Computed values

r2SCAN+rVV10 predicts that a bilayer of α-In2Se3 (fourfold side up) on α-In2Se3 (fourfold side down) with its upper layer shifted 5/12 of the cell's long diagonal from AbBcA AcBbA stacking (at +2% biaxial strain, sites lettered from the bottom, anions in capitals, AbBcA BaCcB is at 1/3) (remark: not checked against measurements) has an energy measured from that of the AbBcA BaCcB stacking sequence of 13.09 meV per unit cell, a perpendicular distance between facing atomic planes of neighbouring layers of 3.086 angstrom and a potential step ΔV (upper minus lower vacuum) of 18.5 mV.
r2SCAN+rVV10 gives MoO2Cl2 adsorbed on Si(111), with one H on each top Si atom (coverage 0.87 per nm², intact) (remark: at best metastable, as a reacted form is lower in r2SCAN+rVV10) an adsorption-induced deformation energy of the surface of 0.01 eV, an adsorbate preparation energy of 0.01 eV, an interaction energy of the deformed adsorbate and surface of -0.32 eV, a nonlocal correlation contribution to the adsorption energy (dispersion) of -0.23 eV, a zero-point vibrational energy difference upon adsorption of 0.01 eV and a harmonic wavenumber of the highest-frequency adsorbate mode of 1030 cm⁻¹.
r²SCAN gives an O atom (neighbours Ga at 1.89 Å (which has 4 O), In at 2.09 Å (6 O), Zn at 2.18 Å (3 O), In at 2.18 Å (6 O); 2.99 Å from the defect) at interstitial H (charge -1; as H on metal; nearest metals Zn at 1.5 Å, Ga at 2.5 Å, Ga at 2.7 Å, In at 2.9 Å and Ga at 3.0 Å) in amorphous InGaZnO4 (cooled at 3 K/ps) (remark: such values missed their lab check; a learned potential made the glass; usually not the lowest form at this charge; includes a lasting rearrangement of the glass) a C_Q (e²qQ/h) of ¹⁷O of 3.68 MHz and an electric-field-gradient (EFG) asymmetry η of 0.51.
harmonic transition-state theory on RPBE//rev-vdW-DF2 gives the reaction acac* + N2H4* → Hacac* + NH2NH* on Ru(10-15) (Hacac: acetylacetone (enol), acac: acetylacetonate) a log10 of the forward rate constant in site⁻¹ s⁻¹ at 200 °C and unit coverages of 8.9, a log10 of the forward rate constant in site⁻¹ s⁻¹ at 300 °C and unit coverages of 9.6, a log10 of the forward rate constant in site⁻¹ s⁻¹ at 400 °C and unit coverages of 10.1 and a base-10 logarithm of the per-site reverse rate constant in s⁻¹ at 300 °C and unit coverages of 12.6.
r2SCAN+rVV10 gives the etch step (*O)3Si(OH) + H2O(g) + H2O(g) → (*O)2Si(OH)2 + *OH + H2O(g) (H2O breaking the Si-O back bond, with a second H2O as the proton's relay) on amorphous SiO₂ slab terminated with OH at an areal density of 4.1 nm⁻² (at the Si that starts bonded to O at 1.60, O at 1.63, O at 1.64 and O at 1.64 Å, whose 1.64 Å bond breaks, 1.45 nm² cell) (remark: one patch of a glass that a learned potential made; one site of one small amorphous model; the surface is metastable, as it has a lower form) a length of the new silicon–oxygen bond in the reaction product of 1.63 angstrom and a length of the new oxygen–hydrogen bond in the reaction product of 0.97 angstrom.
HSE06 on r2SCAN geometries gives an O atom (bonded to 1 In and 2 Zn; 3.33 Å from the defect) at an O vacancy (charge +2; the missing O was bonded to 1 In and 2 Ga; nearest metals Ga at 2.2 Å, In at 2.6 Å, Ga at 3.0 Å, Zn at 3.4 Å and In at 3.5 Å) in amorphous indium gallium zinc oxide with an atomic ratio of In:Ga:Zn = 1:3:2 (remark: such values missed their lab check; a learned potential made the glass; includes a lasting rearrangement of the glass) a C_Q (e²qQ/h) of ¹⁷O of 5.71 MHz.
optB88-vdW//rev-vdW-DF2 gives the reaction of adsorbed BCl with adsorbed H to form adsorbed HCl and adsorbed B on molybdenum (321) (remark: the same calculation in rev-vdW-DF2 missed its lab check; only an estimate, as no saddle converged) an E_a relative to separately adsorbed reactants of 2.96 eV.
ωB97M-V without VV10//ωB97X-D3(BJ) gives gaseous CrCp (name: (cyclopentadienyl)chromium) a μ of 3.14 D.
PBEsol on r2SCAN geometries predicts that an extra Bi atom in amorphous SiO2 (Fermi level at mid-gap) (remark: not checked against measurements; a learned potential made the glass) has a most stable charge state of 1 e.
LAK on r2SCAN geometries gives 4H-SiC:Al (P63mc, [Al] = 3.0×10²¹ cm⁻³, 6.25% of C sites) (periodic array of neutral dopants, site beside 4 Si (hexagonal), at the undoped r2SCAN lattice, site symmetry 3m, no spin-orbit coupling) (remark: not checked against measurements; another form is close in energy, and other methods may prefer it; the conduction band edge is ill-defined) a dopant-induced shift of the lowest split conduction-band-edge level in the minority spin channel of -2.130 eV, a share of the minority-spin CBM spectral weight carried by the lowest split level of 7 %, a dopant-induced shift ΔE of the second-lowest sublevel of the minority-spin conduction-band edge of -0.629 eV, a minority-spin spectral weight of the second-lowest CBM sublevel of 11 %, a shift on doping of the third-lowest level into which the conduction band edge splits (minority spin) of -0.212 eV and a spectral weight of the third-lowest level into which the conduction band edge splits (minority spin) of 24 %.
HSE predicts that an O vacancy plus added NH near the interface between amorphous Al₂O₃ and the amorphous InGaZnO₄ beneath it (1.5 Å into the amorphous InGaZnO4 from interface 1) (remark: one site in one model) has a total spin magnetic moment (q = +2) of 0.00 μB.
ωB97X-D3(BJ) predicts that the reactant complex of the gas-phase reaction Hf(CH3O)3Cp + cyclo[OSiH2OSiH2] → Hf(OSiH2OSiH2OCH3)(CH3O)2Cp (singlet; second reactant: a molecular model of a siloxane ring of two Si; surface modeled: silica) has a Si–O distance (bond formed in the reaction) of 1.84 angstrom and a Si-O MBO (bond formed on reaction) of 0.61.
optB88-vdW//rev-vdW-DF2 gives BH₂Cl adsorbed on the Cu(111) surface (remark: the same calculation in rev-vdW-DF2 missed its lab check) an adsorption energy E_ads (negative = bound) of -0.91 eV and a formation energy relative to BH₃(g), HCl(g) and H₂(g) of -1.87 eV.
r2SCAN+rVV10 gives a 4-layer stack of InSe in AbbA BccB CaaC AbbA stacking (sites lettered from the bottom, anions in capitals, doped by two symmetric gates, carriers at 300 K, atoms held fixed) (remark: not checked against measurements; rough if the carriers fill a light pocket) a Fermi level relative to the valence band maximum at a hole density of 3×10¹³ cm⁻² of 1 meV, a Fermi level relative to the valence band maximum at a hole density of 1×10¹³ cm⁻² of 42 meV, a Fermi level relative to the valence band maximum at a hole density of 0.3×10¹³ cm⁻² of 77 meV, an electron chemical potential referenced to the conduction band minimum (CBM) at n_2D = 0.3×10¹³ cm⁻² of 56 meV, an electron chemical potential referenced to the conduction band minimum (CBM) at n_2D = 1×10¹³ cm⁻² of 132 meV and an electron chemical potential referenced to the conduction band minimum (CBM) at n_2D = 3×10¹³ cm⁻² of 339 meV.
r2SCAN+rVV10 gives wurtzite-type AlN with magnesium substituted on 8.33% and hafnium on 8.33% of the cation sites (stress-free, one quasi-random Al40Mg4Hf4N48 cell) a volume per cation site of 21.77 Å3, an axial ratio c/a of 1.576 and an internal parameter u averaged over the cell of 0.3864.
transition-state theory on optB88-vdW//r2SCAN+rVV10 predicts that MoCl5 adsorbed on a full inhibitor layer of acetic acid (bound by AcOH → C2H3O2* + ½ H2; 6.8 per nm²), less one molecule per cell, on pristine Co(0001) (1.47 nm² cell, gas at 10 Pa) (remark: not checked against measurements; it binds more strongly between the inhibitors; the adsorbed precursor is ionized, so this holds only at about one per cell; with estimated vibrations) has a log10 of the equilibrium fractional coverage by the intact molecule at 400 °C, ignoring reactions of -1.0.